First-principles data

Zr6MoZn5 in Cmmm was studied in r²SCAN, where its average Zr Bader charge equals 1.15 e, its average Mo Bader charge equals -1.45 e and its average Zn Bader charge equals -1.09 e.

Within r²SCAN, FeRu₃V₂ in #123 is found to have an average V Bader charge of 1.15 e, an average Fe Bader charge of 0.50 e and an average Ru Bader charge of -0.93 e.

Ga₃Hf₃Ni₂Rh in #189 was studied in r²SCAN, where its average Hf Bader charge equals 1.62 e, its average Ni Bader charge equals -1.35 e, its average Rh Bader charge equals -1.27 e and its average Ga Bader charge equals -0.30 e.

Ag₂Cl₆NaPu in #148 was studied in r2SCAN+U, where its average Na Bader charge equals 0.89 e, its average Ag Bader charge equals 0.62 e, its average Pu Bader charge equals 2.07 e and its average Cl Bader charge equals -0.70 e.

Ti3Pd6Sn in P-1 was studied in r²SCAN, where its average Ti Bader charge equals 1.38 e, its average Pd Bader charge equals -0.76 e and its average Sn Bader charge equals 0.41 e.

Within r2SCAN+rVV10, K2PbPuS4 in P2/m is found to have an average K Bader charge of 0.81 e, an average Pb Bader charge of 1.06 e, an average Pu Bader charge of 1.96 e and an average S Bader charge of -1.16 e.

Within r2SCAN+rVV10, GeS in #51 is found to have an average Ge Bader charge of 0.73 e and an average S Bader charge of -0.73 e.

Ag₃CuY₄ in #123 was studied in r²SCAN, where its average Y Bader charge equals 1.57 e, its average Cu Bader charge equals -1.58 e and its average Ag Bader charge equals -1.56 e.

Co₈Ni₃ in #12 was studied in r²SCAN, where its average Co Bader charge equals 0.07 e and its average Ni Bader charge equals -0.19 e.

FNbO₄Zr in #17 was studied in r²SCAN, where its average Zr Bader charge equals 2.77 e, its average Nb Bader charge equals 2.87 e, its average O Bader charge equals -1.22 e and its average F Bader charge equals -0.77 e.

Cr₃GaN₂ in #63 was studied in r²SCAN, where its average Ga Bader charge equals -0.55 e, its average Cr Bader charge equals 1.24 e and its average N Bader charge equals -1.59 e.

Within r2SCAN+rVV10, C₆H₁₂O₄ in #13 is found to have an average C Bader charge of 0.29 e, an average H Bader charge of 0.05 e and an average O Bader charge of -0.59 e.

Ca2Pd5As2 in P4/mmm was studied in r²SCAN, where its average Ca Bader charge equals 1.41 e, its average Pd Bader charge equals -0.46 e and its average As Bader charge equals -0.27 e.

Within r²SCAN, Sn₃Sr₃Zn in #12 is found to have an average Sr Bader charge of 1.34 e, an average Zn Bader charge of -0.27 e and an average Sn Bader charge of -1.24 e.

S₁₂Sb₅Ta₂ in #12 was studied in r2SCAN+rVV10, where its average Ta Bader charge equals 2.10 e, its average Sb Bader charge equals 1.31 e and its average S Bader charge equals -0.89 e.

Within r2SCAN+rVV10, Ba2AgBi in Fm-3m is found to have an average Ba Bader charge of 1.23 e, an average Ag Bader charge of -0.87 e and an average Bi Bader charge of -1.59 e.

Ba2Zn(BO3)2 in C2/m was studied in r²SCAN, where its average Ba Bader charge equals 1.61 e, its average Zn Bader charge equals 1.42 e, its average B Bader charge equals 2.38 e and its average O Bader charge equals -1.57 e.

K2ZnAt4O12·2H2O in C2 was studied in r²SCAN, where its average K Bader charge equals 0.86 e, its average Zn Bader charge equals 1.44 e, its average At Bader charge equals 2.72 e, its average O Bader charge equals -1.19 e and its average H Bader charge equals 0.66 e.

Co₃F₅O in #2 was studied in r2SCAN+U, where its average Co Bader charge equals 1.63 e, its average O Bader charge equals -1.04 e and its average F Bader charge equals -0.77 e.

Within r2SCAN+rVV10, AgK₂TaTe₄ in #70 is found to have an average K Bader charge of 0.83 e, an average Ag Bader charge of 0.05 e, an average Ta Bader charge of 1.39 e and an average Te Bader charge of -0.77 e.

CuInSr in #12 was studied in r²SCAN, where its average Sr Bader charge equals 1.32 e, its average Cu Bader charge equals -0.68 e and its average In Bader charge equals -0.65 e.

Within r²SCAN, F₂O₉Pb₂Ti₄ in #12 is found to have an average Pb Bader charge of 1.54 e, an average Ti Bader charge of 2.34 e, an average O Bader charge of -1.20 e and an average F Bader charge of -0.81 e.

H₂₀N₈O₁₂P₄ in #2 was studied in r2SCAN+rVV10, where its average P Bader charge equals 3.85 e, its average O Bader charge equals -1.56 e, its average N Bader charge equals -0.80 e and its average H Bader charge equals 0.48 e.

Within r2SCAN+rVV10, AgBr₅K₄ in #79 is found to have an average K Bader charge of 0.83 e, an average Ag Bader charge of 0.53 e and an average Br Bader charge of -0.77 e.

Within r²SCAN, Au₂BaInMg in #119 is found to have an average Ba Bader charge of 1.31 e, an average Mg Bader charge of 1.47 e, an average Au Bader charge of -1.45 e and an average In Bader charge of 0.12 e.

Within r²SCAN, Ba4Hg3Tl in I4/mmm is found to have an average Ba Bader charge of 1.14 e, an average Hg Bader charge of -1.10 e and an average Tl Bader charge of -1.25 e.

Within r²SCAN, Ga₄Ti₅W in #123 is found to have an average Ti Bader charge of 1.07 e, an average W Bader charge of -1.27 e and an average Ga Bader charge of -1.02 e.

Within r²SCAN, AlHf₂Mn₂ in #127 is found to have an average Hf Bader charge of 1.15 e, an average Mn Bader charge of -1.15 e and an average Al Bader charge of -0.02 e.

CuGa2S4 in P-42m was studied in r²SCAN, where its average Cu Bader charge equals 0.66 e, its average Ga Bader charge equals 1.30 e and its average S Bader charge equals -0.82 e.

Within r2SCAN+rVV10, C₆H₂₆N₄O₁₀S₂ in #2 is found to have an average C Bader charge of 0.29 e, an average H Bader charge of 0.34 e, an average O Bader charge of -1.40 e, an average N Bader charge of -1.17 e and an average S Bader charge of 4.05 e.

Within r²SCAN, Co₃Ge₈Y₄ in #25 is found to have an average Y Bader charge of 1.69 e, an average Co Bader charge of -0.57 e and an average Ge Bader charge of -0.63 e.

C₂SiTi₄ in #63 was studied in r²SCAN, where its average Ti Bader charge equals 1.43 e, its average Si Bader charge equals -1.67 e and its average C Bader charge equals -2.03 e.